Simulation summary

| Formula | Space group | System | Theory | Remark | Isotropic ⁹¹Zr HFCC [MHz] |
|---|---|---|---|---|---|
| monoclinic zirconia | #14 | F–N complex (FO–NO), charge -1, spin 1/2, on the O site with 4 Zr at a mean 2.21 Å and the O site with 3 Zr at a mean 2.09 Å, about C1 symmetry, nucleus: Zr with 7 O at 2.05 to 2.30 Å, 3.3 Å from the atom with the most spin | DFT-HSE06 | hardly checked against measurements for such a metal; much of the isotropic part may be the PAW potential's error; the isotropic part is numerically unsure by about 3 MHz; the orbital term is left out, and may be large; the isotropic part lacks core polarization | 13.2 |
| ordered Hf₀.₅Zr₀.₅O₂ | #7 | Al–F complex (AlHf–FO), polar orthorhombic phase, Hf and Zr in alternate (001) planes, charge +1, spin 1/2, on the O site with 2 Hf and 1 Zr at a mean 2.11 Å, about C1 symmetry, nucleus: Zr with 7 O at 2.02 to 2.43 Å, 2.43 Å from the atom with the most spin | r2SCAN on HSE06 geometries | a lower, rearranged state exists; the isotropic part is numerically unsure by about 3 MHz; the isotropic part lacks core polarization; in a test radical the isotropic part was over 25% off the all-electron value | 7.49 |
| aluminum nitride (AlN) | - | Ge–Zr complex (GeAl–ZrAl), charge -1, spin 1/2, about Cs symmetry, nucleus: Zr with 4 N at 2.01 to 2.28 Å and 1 Ge at 2.60 Å, part of the defect and with the most spin | PBEsol on HSE06 geometries | hardly checked against measurements for such a metal; much of the isotropic part may be the PAW potential's error; the isotropic part is numerically unsure by about 3 MHz; the orbital term is left out, and may be large; the isotropic part lacks core polarization | 40.6 |